Calculated properties

[transition-state theory on r2SCAN+rVV10 (no better than guessing on published processes)] uncovered TiN(100) vs. amorphous Si₃N₄ functionalized with NH₂ at 4.3/nm² and NH at 4.3/nm², initial uptake of RuO4 after the inhibitor 1,2,4-triazole (100 Pa; a layer with a one-molecule gap in each cell wherever it stays), 10 Pa precursor partial pressure (remark: this method missed its lab check on sticking probabilities; first steps on ideal surfaces, not a film's selectivity; one patch of a glass that a learned potential made; the limits are for a further step that takes 1 s or no time; the slab has a lower form; this approach missed its lab check on selectivity; uptake on TiN(100) may be too high): lower-bound log₁₀ uptake-rate ratio, TiN(100)/Si₃N₄, at 150 °C = 7.5, lower-bound log₁₀ uptake-rate ratio, TiN(100)/Si₃N₄, at 250 °C = 6.9, lower-bound log₁₀ uptake-rate ratio, TiN(100)/Si₃N₄, at 350 °C = 6.4, upper limit of log10 of the uptake rate on TiN(100) over that on Si₃N₄ at 150 °C = 10.4, upper limit of log10 of the uptake rate on TiN(100) over that on Si₃N₄ at 250 °C = 9.2, upper limit of log10 of the uptake rate on TiN(100) over that on Si₃N₄ at 350 °C = 8.4